Simulation summary

| Crystal | Symmetry | System | Theory | Remark | E_surf [J/m2] |
|---|---|---|---|---|---|
| Sr₂HfTiO₆ | #87 | (1 0 0) surface plane, 11.2 Å film | GGA-PBEsol | - | 1.18 |
| BaFe₂P₂ | #139 | (1 0 0) surface plane, 7.6 Å film | revPBE | doubtful: it includes the strain energy of another functional's geometry | 1.36 |
| α-cristobalite germanium(IV) oxide | - | (0 0 1) surface plane, 7.3 Å film | GGA-PBE | - | 1.41 |
| Ta₂MoCo | #225 | (1 1 0) surface plane, 6.6 Å film | GGA-PBE | doubtful: it includes the strain energy of another functional's geometry | 2.68 |
| ZrNF (zirconium nitride fluoride) | #216 | (1 1 0) surface plane, 9.1 Å film | r²SCAN+rVV10 | doubtful: it includes the strain energy of another functional's geometry | 1.36 |
| VReSi4 | C2/m | (100) surface, 7.7 Å film | PET-OMat-S (machine-learned potential) | - | 2.24 |
| NaLaNi₂O₄ | #38 | (0 1 0) surface plane, 7.3 Å film | GGA-PBE | - | 0.69 |
| WMoN₂ | #44 | (1 0 0) surface plane, 5.7 Å film | r²SCAN+rVV10 | doubtful: it includes the strain energy of another functional's geometry | 2.29 |
| ZnSnAsSb | R3m | (11-20) surface, 6.4 Å film | PW91 | doubtful: it includes the strain energy of another functional's geometry | 0.49 |
| ZnSiO₃ (zinc metasilicate) | #12 | (1 0 0) surface plane, 10.0 Å film | revPBE | doubtful: it includes the strain energy of another functional's geometry | 1.41 |
| SrH2 | Fm-3m | (110) surface, 8.3 Å film | WC | - | 0.52 |
| HfZrN2 | P4/mmm | (110) surface, 11.3 Å film | GGA-PBE | doubtful: it includes the strain energy of another functional's geometry | 1.32 |
| GeSiO₄ | #65 | (0 1 0) surface plane, 9.2 Å film | MS2 | doubtful: it includes the strain energy of another functional's geometry | 1.28 |
| MgZn | #59 | (1 0 0) surface plane, 6.2 Å film | PET-OMat-S (machine-learned potential) | - | 0.59 |
| Hf₅ZrN₆ | #12 | (1 0 0) surface plane, 13.5 Å film | GGA-PBEsol | - | 1.67 |
| MgAl | #166 | (112̄0) surface plane, 9.2 Å film | PBE+rVV10L | doubtful: it includes the strain energy of another functional's geometry | 0.83 |
| Si₂CGe | #160 | (112̄0) surface plane, 10.0 Å film | GGA-PBEsol | - | 0.55 |
| ZrP₂ (zirconium diphosphide) | #62 | (0 1 0) surface plane, 7.0 Å film | r²SCAN+rVV10 | doubtful: it includes the strain energy of another functional's geometry | 1.65 |
| TiTa₂ | #164 | (0001) surface plane, 5.7 Å film | vdW-DF2 | doubtful: it includes the strain energy of another functional's geometry | 2.39 |
| O3-type sodium thiochromite | - | (112̄0) surface plane, 7.1 Å film | SevenNet-l3i5 (machine-learned potential) | - | 0.61 |
| Ca₂N (calcium subnitride) | #166 | (112̄0) surface plane, 5.3 Å film | GGA-PBEsol | - | 0.95 |
| CaMgSi | Pnma | (001) surface, 16.5 Å film | PW91 | doubtful: it includes the strain energy of another functional's geometry | 0.86 |
| Ag2NiSn | P4/nmm | (100) surface, 6.3 Å film | r2SCAN meta-GGA | - | 1.04 |
| TlIn | #166 | (112̄0) surface plane, 7.0 Å film | LDA (VWN) | doubtful: it includes the strain energy of another functional's geometry | 0.50 |